Simulation summary

According to DFT-PBEsol, SnGeTe2 [R3m] has a lattice constant a of 4.296 Å, a cell length c of 42.90 Å, a ρ of 6.491 g/cm^3, an average nearest-neighbor distance of 2.960 Å and a shortest interatomic contact of 2.890 Å.

According to PBE+D3, a (010) slab of GeSiO4 [Pc] (15.3 Å film) has a γ_surf of 1.79 J m-2.

According to PET-MAD-S 1.6 (machine-learned potential), 1T-TiSe2 [P-3m1] (remark: doubtful: it includes the strain energy of another functional's geometry) has a formation energy from the elements of -1.29 eV/atom.

According to DFT-PBE, a (11-20) slab of ferroelectric NbLiO3 [R3c] (10.4 Å film) has an ionization energy of 6.69 eV.

According to MS2, a (10-10) slab of Nb3V2TaN6 [P-62m] (8.7 Å film) (remark: doubtful: it includes the strain energy of another functional's geometry) has a γ_surf of 3.09 J m-2.

According to DFT (r2SCAN), a (100) slab of Ti5WC6 [C2/m] (12.8 Å film) has a WF of 4.00 eV.

According to DFT (r2SCAN), NiFe3AsP [Pmn21] (remark: doubtful: it includes the strain energy of another functional's geometry) has a formation energy referenced to the Pmn21 phases of Fe3NiP2 and Fe3NiAs2 of 2.172 meV atom⁻¹.

According to DFT (LDA), a (110) slab of β-Co (7.4 Å film) has a γ_surf of 3.14 J m-2. In the lab, Co (Fm-3m) shows a mean surface energy of 2.282 J/m² (high temperature, near melting point).